DFT results

crystal; space group; system; expt.; theory; remark; result
CaCuSn; Pnma; Pb substituting for Sn, 1 in 8; -; HSE06; -; density of states within about 0.4 eV of the Fermi level 0.345 states/eV per atom
LuScO2; R-3m; (11-20) surface, 3.5 Å film; -; sX-LDA; doubtful; work function 2.71 eV
YSb4Te7; P-3m1; neutral H interstitial, 36-atom cell; -; r2SCAN+D3(BJ); -; density of states within about 0.4 eV of the Fermi level 0.334 states/eV per atom
chalcopyrite zinc germanium nitride; -; -; ZnGeN2 (orthorhombic, Pna21): band gap = 3.3 eV (direct); GW (G0W0 from r2SCAN); -; "calculated widest gap near the Fermi level 2.966 eV; calculated gap between filled and empty levels 2.966 eV"
Sr2VInAl2S8; P-42m, tetragonal; -; -; r²SCAN; -; energy of formation -1.54 eV/atom
NaN3 (sodium azide); R-3m, rhombohedral; P_N center (4-fold site), on 1 of 39 sublattice sites; -; r2SCAN+D3(BJ)-ATM; -; "calculated widest gap near the Fermi level 3.251 eV; calculated gap between filled and empty levels 3.251 eV"
Ta3NbSi3; Cmcm, orthorhombic; -; -; r²SCAN; -; "density of states within about 0.4 eV of the Fermi level 0.503 states/eV per atom; energy of mixing from Nb4Si3 and Ta4Si3 in the I4/mmm structure 1.733 meV/atom"
TaWS2Se2; Cm; -; -; TM; doubtful: it includes the strain energy of another functional's geometry; energy of formation -0.87 eV/atom
SnSiO4; Cmmm; V substituting for Sn, 1 in 4; -; PBEsol+SOC; -; "net spin moment of the cell 1 μB; largest spin moment on one atom 0.970 μB; largest orbital moment on one atom, in size 0.046 μB"
Ru2CuO6; P42/mnm, tetragonal; neutral H_i center, 36-atom simulation cell; -; GAM; -; density of states within about 0.4 eV of the Fermi level 0.622 states/eV per atom
TiGe2; -; (0001) film, about 11 Å thick, with V for the outermost Ti; -; PBEsol; -; "mean distance to the nearest neighbour 2.597 Å; height between the outermost atoms 9.129 Å; distance from a replaced site to the nearest atom of the rest of the film 2.495 Å"
HfTiCu (110) surface; P4/mmm, tetragonal; 8.6 Å thick film; -; r²SCAN; -; work function 4.03 eV